Simulation summary

When a 2-atom Zn cluster on bare TiC(100) (lowest flat-lying form) is calculated with r2SCAN+rVV10, the shortest Zn-Zn distance within the cluster is 2.34 Å, the shortest distance to a surface C atom is 1.97 Å, the net Bader charge on the cluster is 0.57 e, the net Hirshfeld spin moment on the cluster is 0.0 μB and the adhesion energy against the free cluster frozen in this shape (positive if bound) is 2.13 eV. We ran HSE06 ΔSCF on r2SCAN+rVV10 geometries on an O atom (bonded to C and Hf; O-C 1.42 Å, O-Hf 1.94 Å) of intact adsorbed Hf(OtBu)4 on non-crystalline Al2O3 carrying 7.2 OH per nm² of surface (coverage 0.45 per nm²) (remark: its lab check passed, but had no case like this; one small patch, and a learned potential made the glass; the surface is metastable, as it has a lower form; partly dissociated, with a bond stretched by over 18%; a bond of the surface opens) and found that its core-level O 1s binding energy (from the vacuum level of the adsorbate-free surface, calibrated to one measured line) is 535.94 eV and its core-level O 1s binding-energy shift (relative to the substrate's own line) is -0.05 eV. We ran r2SCAN+rVV10 with HSE06 band edges on a B atom occupying a Se lattice site (BSe) in monoclinic arsenic selenide (As2Se3) [C2/m, #12] (on the 4i site with 3 As neighbours at a mean 2.64 Å) (remark: a charge may not be stable; a lower state may be missing; this method missed its lab check) and found that its transition level above valence band (+3/+1) is 0.27 eV and its transition level below conduction band (+3/+1) is 0.79 eV. When the reaction Ir(C2H4)2(acac)* → Ir(C2H4)(acac)* + C2H4* on Ir(211) precovered with 2.2 B per nm² (1.82 nm² cell, acac: acetylacetonate) is calculated with harmonic transition-state theory on r2SCAN+rVV10//rev-vdW-DF2 (remark: the same calculation in rev-vdW-DF2 missed its lab check on clean surfaces' barriers; DFT didn't follow the whole path; may be too fast, as any rise to the separated fragments isn't counted), the log10 of the reaction probability per collision from the gas (300 °C) is 0.0. When a Si atom (bonded to 4 Si at 2.31 to 2.35 Å; 4.0 Å from the defect's centre; 4.2 Å into the Si from the interface) at a Si vacancy (charge -1; spin moment 1 μB; 0.9 Å into the Si from the interface) in a stack of SiO2-covered Si(111) is calculated with HSE06 ΔSCF (remark: atoms' shifts narrowly missed their lab check; one small model of the interface; the mean of any spin-split line; the carrier is trapped on other atoms nearby; the frozen core made Si's shifts 12% too large in test molecules; not converged with the cell's size), the core-level Si 2p binding-energy shift (relative to the mean line inside the Si without the defect) is -0.57 eV. We ran PBEsol on the band of the bend of OH bonded to Ge (one mode per cell) at the reacting site before the step Ge-O-H* + Hf(NMe2)4 → Ge-O-Hf(NMe2)3* + HNMe2 (earlier: GeCl4 binds at O-H and loses Cl as HCl, then H2O replaces the grafted group's Cl with OH, releasing HCl (three times)) on α-cristobalite SiO2(101) with 4.9 single silanols per nm² (1.6 nm² cell) (remark: such values missed their lab check in r2SCAN+rVV10) and found that its harmonic wavenumber is 1339 cm-1. We ran PBEsol on HSE06 geometries on Hf on Al's site next to Ti on Al's site in wurtzite AlN [P63mc] (charge -1, spin 3/2, about C1 symmetry, nucleus: Al with 4 N at 1.85 to 1.92 Å, 2.93 Å from the atom with the most spin) (remark: the ground state is unsure) and found that its quadrupole coupling eQVzz/h of ²⁷Al is -3.76 MHz and its net spin on the atom (in its Voronoi cell) is 0.114 electrons. When a Pd atom occupying a Ti lattice site (PdTi) in rutile titania [P42/mnm, #136] (charge -1, spin 1/2, about D2h symmetry, nucleus: Ti with 6 O at 1.87 to 2.00 Å, 3.58 Å from the atom with the most spin, mean of 4 alike) is calculated with HSE06 (remark: hardly checked against measurements for such a metal), the principal ⁴⁷Ti hyperfine value (smallest in size) is 0.61 MHz, the principal ⁴⁷Ti hyperfine value (middle in size) is 1.37 MHz, the principal ⁴⁷Ti hyperfine value (largest in size) is 2.74 MHz and the core-polarization part of the isotropic ⁴⁷Ti hyperfine coupling is 1.59 MHz. We ran r2SCAN molecular dynamics on a recoil event initiated on the silicon sublattice of hexagonal silicon carbide (SiC) [P63mc, #186] (4H polytype, on one of the polytype's inequivalent sites, bonded to 4 C, 192-atom cell at 0 K, kicked about 3° off [000-1], 68° from pointing at a bonded neighbour, on a line that passes 0.2 Å from the C atom 3.1 Å ahead) (remark: not checked against measurements; the damage lies in a narrow window, as a stronger kick left none; from the kinematics of one head-on collision with a free atom) and found that its minimum H ion energy to give the threshold recoil (for any lasting damage) is 306 eV, its minimum He ion energy to give the threshold recoil (for any lasting damage) is 93.9 eV, its minimum B ion energy to give the threshold recoil (for any lasting damage) is 51.1 eV, its minimum F ion energy to give the threshold recoil (for any lasting damage) is 42.6 eV, its minimum Ar ion energy to give the threshold recoil (for any lasting damage) is 42.3 eV and its minimum As ion energy to give the threshold recoil (for any lasting damage) is 51.7 eV. We ran PW6B95-D3(BJ)//ωB97X-D3(BJ) on the insertion reaction AlF3 + GeH2 → Al(GeH2F)F2 in the gas phase (remark: the same calculation in ωB97M-V missed its lab check on activation energies) and found that its transition-state enthalpy at 298 K (relative to the separated reactants, singlet path, step 2 of 2) is -53.2 kJ/mol. When the aqueous cleavage of the Si-H bond of Si(OSiH3)2(SiH3)-H (a cluster model of silicon's native oxide) by OH⁻ with N(CH3)4⁺ (3 further explicit waters, etchant at 1 mol/L, its parts already together, associative path) is calculated with r2SCAN-D4/SMD//B3LYP-D4 (remark: this method missed its lab check), the Gibbs energy of the reactant complex relative to the separated reactants (25 °C) is 26.0 kJ/mol, the Gibbs energy of the first transition state relative to the separated reactants (Si-O forms and H transfer, 25 °C) is 30.5 kJ/mol, the Gibbs energy of the first intermediate relative to the separated reactants (adduct, 25 °C) is -6.7 kJ/mol, the Gibbs energy of the second transition state relative to the separated reactants (Si-H breaks, 25 °C) is 11.4 kJ/mol, the Gibbs energy of the second intermediate relative to the separated reactants (with the bond broken and a new group on the center, 25 °C) is -5.2 kJ/mol and the Gibbs energy of the product complex relative to the separated reactants (25 °C) is -114.8 kJ/mol. We ran rev-vdW-DF2 on the elementary step CH3OH* → CH3O* + H* on C2H5-covered Ru(10-15) with 5.9 preadsorbed C2H5 per nm² (1.35 nm² cell) (remark: this method missed its lab check on clean surfaces' barriers; the layer has a lower arrangement that the search missed; the search may have missed a lower arrangement of the layer; any barrier to entering the layer is left out) and found that its energy of the transition state relative to the gas-phase reactant is 0.12 eV.